DFT (r2SCAN) gives ScAl4N5 (P63mc) a net spin moment of 0.0 μB/atom.

DD-RSH-CAM predicts that TlNdS$_{2}$ (R-3m, #166) (remark: 4f levels left out) has a computed smallest vertical gap relative to the band gap E$_{g}$, both from DD-RSH-CAM of 0.85 eV.